formula  space group  case  theory  least direct gap by G0W0 from HSE06 with spin-orbit coupling [eV]  excess of the least direct gap over the band gap by G0W0 from HSE06 with spin-orbit coupling [eV]
spinel zinc gallate  Fd-3m, No. 227  start: HSE06  G₀W₀@HSE06 (with r2SCAN's spin-orbit coupling added)  5.67  0.21
Sb2TeSe2  R3m, No. 160  start: HSE06  G₀W₀@HSE06 (with r2SCAN's spin-orbit coupling added)  0.32  0.00